Simulation summary

hybrid DFT (HSE06) gives niobium iridium platinum silicide (Nb₂IrPtSi₂) (space group P2₁/c) (2:2 superlattice) a formation energy of -1.0 eV/atom.

DFT (PBEsol) gives intermetallic YCu₄In (space group F4̄3m) a formation energy of -0.3 eV/atom.

DFT (LDA) predicts that intermetallic ZrTiAl₆ (space group I4mm) (1:1 superlattice) has a formation energy of -0.5 eV/atom.

MS-B86bl gives Ni₂BC (space group Amm2) (1:1 superlattice) a formation energy of 0.2 eV/atom.

MACE-MPA-0 (machine-learned potential) gives EuZnGe (space group P63/mmc) a formation energy of -0.6 eV/atom.

DFT (PBEsol) predicts that intermetallic LuHfMnNi₂ (space group Pmmn) (2:2 superlattice) has a formation energy of -0.3 eV/atom.

DFT (r2SCAN) gives Ni₆SiGe (space group R3̄m) (2:2 superlattice) a formation energy of -0.3 eV/atom.

r2SCAN+rVV10 predicts that HfNbCS (space group P6̄m2) (remark: doubtful: it includes the strain energy of another functional's geometry) has a formation energy of -1.3 eV/atom.

DFT (LDA) predicts that U2AsPS2 (space group P4/nmm) (1 + 1 superlattice) (remark: doubtful: it includes the strain energy of another functional's geometry) has a formation energy of -1.2 eV/atom.

hybrid DFT (HSE06) gives intermetallic PdCuIn₂Bi (space group P3m1) (remark: doubtful: it includes the strain energy of another functional's geometry) a formation energy of -0.2 eV/atom.

DFT (r2SCAN) predicts that intermetallic BaAg₂ (space group P6/mmm) has a formation energy of -0.3 eV/atom.

DFT (PBEsol) predicts that intermetallic FePt₄Pd₃ (space group I4/mmm) (remark: doubtful) has a formation energy of -0.1 eV/atom.